Simulation summary

O interstitial near the Al<sub>2</sub>SiO<sub>5</sub>/GaN(0001) interface, 4.6 Å into the amorphous Al2SiO5 from interface 2, the N face, (000-1), of GaN against Al2SiO5, bonded to 2 Al + 1 O at charge 0, bonded to 2 Al at charge -2
functional: hybrid DFT (HSE06)
remark: one site in one model; includes a wider rearrangement of the stack; the defect moves or rebonds away from this site; its depth differs with its charge; this method missed its lab check
effective U for charge state -1: -0.58 eV

second intermediate in the aqueous oxidation of the Si-Si bond of SiHF2-SiH3 (a cluster model of silicon) by ClO⁻, 3 further explicit waters, etchant at 1 mol/L, multistep oxidation; at this point: adduct
functional: ωB97M-V/SMD//B3LYP-D4
Si(central)–Si(leaving) Wiberg index: 0.87
IAO net charge q(Si) of the central atom: 1.31 e
leaving Si atom charge (IAO): 0.29 e
bond order (Wiberg) of the new Si–O linkage: 0.50

pristine (110) face of NiAl, ordered monolayer of the phosphonic acid C12H24F3O3P (R-PO(OH)2 → RPO3H* + ½ H2, R = 12,12,12-trifluorododecyl)
functional: BEEF-vdW on rev-vdW-DF2 geometries
remark: this kind of calculation missed its lab check
packing density with the lowest energy per molecule among 2.89, 3.46 and 4.33: 4.33 molecules/nm²

non-inverted GaS bilayer with AbbA AbbA stacking (sites lettered from the bottom, anions in capitals), at -4% biaxial strain, sites lettered from the bottom, anions in capitals
functional: rev-vdW-DF2
remark: not checked against measurements
total energy minus that of the AbbA BccB stacking sequence: 52.70 meV per unit cell
vertical separation between the closest atomic planes of neighboring layers: 3.703 angstrom